SnGe2SiO8 in C2/m, +1% biaxial strain in the (001) plane, other dimensions held; DFT-r2SCAN; hole mass (harmonic mean over directions) 1.414 m_e; energy relative to the unstrained cell 3.192 meV/atom; mean in-plane stress, positive in tension 5.945 GPa
Al3InC3 in P-6m2, +1.5% strain along [1-100], no Poisson relaxation; DFT-PBEsol; mean distance to the nearest neighbour 2.030 Å; shortest distance from Al to its first shell of neighbours 1.979 Å; longest distance from Al to its first shell of neighbours 2.132 Å
A-La2O3, +3% uniaxial deformation along [11-20]; DFT-PBEsol; energy relative to the unstrained cell 3.956 meV/atom; uniaxial stress, positive in tension 2.740 GPa
Ti5HfSi6 in Pmmm, pressure: 5 GPa; DFT-PBEsol; computed band gap 0.00 eV